First-principles data

r2SCAN, from the optical spectrum run on LiMgGa in Cmcm finished: free-carrier plasma energy = 6.53 eV
r2SCAN, from the optical spectrum run on tetragonal KGaAs in P4/nmm, No. 129 finished: free-carrier plasma energy = 4.71 eV
r2SCAN, from the optical spectrum run on orthorhombic KIrO₃ in Cmcm, No. 63, wavelength: 633, thickness: 10 finished: free-carrier plasma energy = 2.64 eV
r2SCAN, from the optical spectrum run on NaLi5Sn2 in R-3m finished: free-carrier plasma energy = 5.20 eV
r2SCAN+rVV10, from the optical spectrum run on Li2SnBi in Fm-3m finished: free-carrier plasma energy = 9.15 eV
r2SCAN+rVV10, from the optical spectrum run on tetragonal Sc₂RhH₂ in I4/mmm, No. 139 finished: free-carrier plasma energy = 4.13 eV
r2SCAN, from the optical spectrum run on purple plague (AuAl2) in Fm-3m finished: free-carrier plasma energy = 7.72 eV
PBEsol, from the optical spectrum run on tetragonal HfIrSn₄ in P4/nbm, No. 125, wavelength: 633, thickness: 10 finished: free-carrier plasma energy = 3.56 eV
r2SCAN, from the optical spectrum run on CaBiI in P4/nmm finished: free-carrier plasma energy = 5.22 eV
r2SCAN, from the optical spectrum run on orthorhombic BaRhIn₂ in Cmcm, No. 63 finished: free-carrier plasma energy = 3.86 eV
r2SCAN+rVV10, from the optical spectrum run on tetragonal RbCdIn₆ in P4/mmm, No. 123 finished: free-carrier plasma energy = 3.97 eV
r2SCAN+rVV10, from the optical spectrum run on SrIn2 in P63/mmc finished: free-carrier plasma energy = 1.70 eV
r2SCAN, from the optical spectrum run on orthorhombic YRhSi in Pnma, No. 62 finished: free-carrier plasma energy = 2.98 eV
r2SCAN, from the optical spectrum run on orthorhombic YBi₂Te in Cmcm, No. 63 finished: free-carrier plasma energy = 4.02 eV
r2SCAN+rVV10, from the optical spectrum run on monoclinic PdAuTe₄ in P2/m, No. 10 finished: free-carrier plasma energy = 4.82 eV
r2SCAN, from the optical spectrum run on cubic Sc₂PdAu in Fm-3m, No. 225 finished: free-carrier plasma energy = 6.21 eV